With DFT-PBEsol, we obtain for ordered Hf0.5Zr0.5Cu3 in R-3, rhombohedral a lowest optical phonon frequency at Γ (imaginary shown as negative) of 57.55 cm⁻¹.
Calculations on Zr2PtSi2Ge in Pmn21, orthorhombic with DFT-PBEsol yield a lowest optical phonon frequency at Γ (imaginary shown as negative) of 87.89 cm⁻¹.
Calculations on Cr3B2 in P4/mbm, tetragonal with SevenNet-l3i5 (machine-learned potential) yield a lowest optical phonon frequency at Γ (imaginary shown as negative) of 136.1 cm⁻¹.
With DFT-PBEsol, we obtain for K2NaNbO4 in I-4 a lowest optical phonon frequency at Γ (imaginary shown as negative) of 84.75 cm⁻¹.